First-principles data

Compound & Symmetry & Case & Functional & Remark & Result \\
\hline
the gas-phase protolysis In(OH)F2 + H2O → In(OH)2F + HF & - & - & collision-limit rate theory on r2SCAN-D4//ωB97X-D3(BJ) & the same calculation in ωB97M-V missed its lab check on rates; no saddle was found, and the real rate may be far lower & log10 of an upper bound on the rate constant in cm³ molecule⁻¹ s⁻¹ (100 °C, high-pressure limit) -13.3; log10 of an upper bound on the rate constant in cm³ molecule⁻¹ s⁻¹ (200 °C, high-pressure limit) -12.5; log10 of an upper bound on the rate constant in cm³ molecule⁻¹ s⁻¹ (300 °C, high-pressure limit) -12.0; log10 of an upper bound on the rate constant in cm³ molecule⁻¹ s⁻¹ (400 °C, high-pressure limit) -11.6 \\
Ag diffusion along the coincidence interface between Cu (111) and the O-terminated (0001) face of α-quartz SiO$_{2}$ & - & matched at 4:1 surface cells, rotated by 0°, SiO2 strained by 2.8% and 2.8% & RPBE & the same calculation in r2SCAN missed its lab check; an idealized interface & segregation energy from its most stable site in bulk Cu (negative if bound) -0.23 eV \\
amorphous In-Ga-O with In:Ga = 1:5 & - & O atom (bonded to 1 In and 2 Ga; 3.94 Å from the defect) at an O vacancy holding one H (charge +1; as H on metal; the missing O was bonded to 1 In and 2 Ga; nearest metals Ga at 1.7 Å, In at 2.1 Å, Ga at 2.3 Å, Ga at 3.2 Å and Ga at 3.4 Å) & r²SCAN & not checked against measurements; a learned potential made the glass; without the cell's charged background, about 0.2 eV higher per unit of positive charge; with the core hole its sign may differ & initial-state O 1s binding-energy shift (relative to its element's mean in the defect-free film) -0.23 eV; initial-state O 1s binding-energy shift (relative to the same atom without the defect) 0.04 eV \\
Re & P63/mmc & free-standing 0.45 nm diameter [2-1-10] nanowire, 3 atoms per repeat, 300 K, current along the wire & r²SCAN & not checked against measurements; magnetic here, unlike the bulk, perhaps spuriously; functionals differ widely on its moments; another spin state competes & ballistic conductance 3.01 G₀; ballistic conductance per cross-sectional area 1.46 ×10¹⁵ S/m²; ratio to the bulk's ballistic conductance per area 1.31; ratio to the bulk's conductivity (at the same constant relaxation time) 1.08; share of the ballistic conductance in the majority spin channel 50 % \\